First-principles data

Crystal	Space group	Case	Functional	Remark	Result
Ga<sub>2</sub>O<sub>3</sub> in the amorphous phase	-	O atom (neighbours Ga at 1.85 Å (which has 4 O), Ga at 1.92 Å (5 O), Ga at 1.95 Å (5 O)), defect-free quenched configuration #8, spectral broadening 1 eV, measured ZnO peak used as the energy calibration standard	r2SCAN with a full core hole	such values missed their lab check; a learned potential made the glass	O K-edge XANES onset energy at σ = 0.25 Mb 532.71 eV; center of mass of the O K-edge XAS spectrum between 528 and 548 eV 538.91 eV; position of the 1st of 3 absorption peaks at the O K edge 535.5 eV; position of the 2nd of 3 oxygen K-edge absorption peaks 540.1 eV; position of the 3rd of 3 oxygen K-edge X-ray absorption peaks 542.3 eV
V-doped ZnO (P63mc, 2.78% of Zn sites substituted, 1.2×10²¹ cm⁻³)	-	periodic neutral impurities, r2SCAN lattice of the undoped host, spin-orbit coupling neglected	LAK on r2SCAN geometries	not checked against measurements	calculated band gap of the pristine host 1.465 eV
amorphous In-Ga-Zn-O (In:Ga:Zn = 10:1:1)	-	O atom (of those within 4 Å) whose 1s level changes most at an O vacancy holding one H (charge +1)	r2SCAN ΔSCF	not checked against measurements; a learned potential made the glass; some sites aren't minima in HSE06	O 1s ΔBE spread (1σ over 21 sites) 0.34 eV
amorphous InGaZnO<sub>4</sub> quenched at 3 K/ps	-	O atom (bonded to 1 Ga and 2 Zn; 3.61 Å from the defect) at an O vacancy holding one H (charge +1; as H on metal; the missing O was bonded to 2 In and 2 Zn; nearest metals Zn at 1.9 Å, In at 2.0 Å, Zn at 2.3 Å, In at 2.4 Å and Ga at 3.4 Å)	HSE06 on r2SCAN geometries	such values missed their lab check; a learned potential made the glass	¹⁷O quadrupolar coupling constant C_Q 5.16 MHz
otherwise clean Si(001)-2×1 with one P atom substituted at the nearest equivalent top-layer site that is not bonded to the site	-	reaction SiH2Cl* → SiH2* + Cl* (decomposition of an adsorbed fragment; the group's Cl moves to a surface Si atom that is three or more bonds from its site, and its Si atom bonds to a surface Si atom that is two bonds from its site) at the two atoms of one dimer (Si-SiH2Cl and Si-Cl), periodic surface cell, 2.36 nm²	r2SCAN+rVV10	not checked against measurements; a state with two lone dangling bonds may have a lower, spin-polarized form; its electronic state is in doubt; the reference surface relaxed to a lower form	net energy change on reaction, ΔE -0.61 eV
a free-standing (001) film of 6 cation layers cut from monoclinic (P21/c) Hf0.5Zr0.5O2	-	Hf and Zr in alternate planes, with 2 HF taken up on each face per 27 Å² cell	one-shot HSE06 on r2SCAN+rVV10 orbitals and geometries	not checked against measurements; sensitive to the arrangement of H	change in ionization potential relative to the bare film (from the bulk VBM, averaged over both surfaces) -0.01 eV
reaction of Ti(CH<sub>3</sub>)Cl<sub>3</sub> with N<sub>2</sub>H<sub>4</sub> to form Ti(NH<sub>2</sub>NH)Cl<sub>3</sub> and CH<sub>4</sub> in the gas phase	-	-	r2SCAN-D4//ωB97X-D3(BJ)	the same calculation in ωB97M-V missed its lab check on transition metals' reaction enthalpies	enthalpy of reaction at 298 K -164.0 kJ/mol
hexagonal La2O3	P-3m1	Ni on La's site, charge -1, spin 1, about C3v symmetry, nucleus: La with 7 O at 2.37 to 2.86 Å, 3.94 Å from the atom with the most spin, mean of 6 alike	DD-PBE0 on HSE06 geometries	-	Voronoi spin population of the atom 0.002 electrons
GaSb (F-43m) with Ge replacing 1.56% of the Sb atoms (2.7×10²⁰ cm⁻³)	-	periodically arranged neutral impurities, cell dimensions from r2SCAN+rVV10 for the undoped crystal, no spin-orbit interaction	r2SCAN	not checked against measurements	E<sub>c</sub>(L) − E<sub>CBM</sub> in the undoped host 0.194 eV; doping shift ΔE<sub>L</sub> − ΔE<sub>c</sub> of the CB valley at L relative to the band edge 0.006 eV; energy of the Δ valley (0.81 of the way from Γ to X) above the conduction band minimum in the undoped host 0.558 eV; doping-induced shift of the conduction band valley at 0.81 of the way from Γ to X relative to the band edge 0.009 eV
gallium zinc oxide (amorphous, 1 Ga per 2 Zn)	-	Ga atom (bonded to 4 O; 3.62 Å from the defect) at interstitial H (charge +1; as a hydroxyl; nearest metals Zn at 2.4 Å, Ga at 2.4 Å, Zn at 2.5 Å, Zn at 2.7 Å and Ga at 2.9 Å)	LAK on r2SCAN geometries	such values missed their lab check; a learned potential made the glass; the sign means little, as η is near 1	⁷¹Ga NMR quadrupolar coupling parameter C_Q 12.2 MHz
reaction SiH<sub>3</sub>CH<sub>3</sub>* → SiH<sub>2</sub>CH<sub>3</sub>* + H* on Si-terminated CoSi<sub>2</sub>(111) precovered with 1.8 PF<sub>3</sub> per nm²	-	cell cross-section 1.12 nm^2	RPBE//rev-vdW-DF2	-	reverse barrier height, E<sub>b</sub>,rev, from products at infinite separation on the surface 1.27 eV; change in transition-state energy from the clean surface, with both energies relative to the gas 0.15 eV
amorphous In-Ga-Zn-O (In:Ga:Zn = 3:2:1)	-	In atom (bonded to 6 O; 3.75 Å from the defect) at interstitial H (charge -1; as H on metal; nearest metals In at 1.8 Å, In at 2.2 Å, Ga at 3.0 Å, Zn at 3.6 Å and In at 3.7 Å)	LAK on r2SCAN geometries	such values missed their lab check, which had only other elements; a learned potential made the glass; usually not the lowest form at this charge; includes a lasting rearrangement of the glass	¹¹⁵In NMR quadrupolar coupling parameter C_Q 292 MHz
protonolysis channel of the gas-phase MoI<sub>4</sub> + HN(CH<sub>3</sub>)<sub>2</sub> reaction leading to Mo(N(CH<sub>3</sub>)<sub>2</sub>)I3 + HI	-	-	PW6B95-D3(BJ)//ωB97X-D3(BJ)	the same calculation in ωB97M-V missed its lab check on activation energies	enthalpy of activation at 298 K (triplet pathway, from separated reactants) 39.5 kJ/mol
CH2CCHCCH adsorbed on Ir(100)	-	-	rev-vdW-DF2	this method missed its lab check on binding energies	adsorption free energy in the harmonic approximation at 200 °C and 10 Pa -4.21 eV; adsorption free energy in the harmonic approximation at 300 °C and 10 Pa -3.87 eV; adsorption free energy in the harmonic approximation at 400 °C and 10 Pa -3.54 eV
perovskite BaZrO3 with 2 interstitial H and 1 Ba vacancy in 8 formula units	-	lowest arrangement found, stress-free, space group Pmm2, pseudocubic axes a ≤ b ≤ c, single domain at 0 K and fixed strain	r2SCAN+rVV10 with PBEsol's Born charges and ε∞	this method missed its lab check	average static permittivity ⟨ε<sub>s</sub>⟩ 36.0; zero-frequency relative permittivity along a 39.1; b-axis static dielectric constant 33.3; c-axis static dielectric constant 35.7
AlH(CH<sub>3</sub>) adsorbed on Al-terminated θ-CuAl<sub>2</sub>(001) precovered with 2.2 dmap per nm²	-	1.83 nm² cell, dmap: 1-dimethylamino-2-propoxide	r2SCAN+rVV10//rev-vdW-DF2	the same calculation in rev-vdW-DF2 missed its lab check on clean surfaces; the surface itself rearranges; the clean surface's cell may differ in width	adsorption energy difference from the bare surface (positive if weaker) -0.17 eV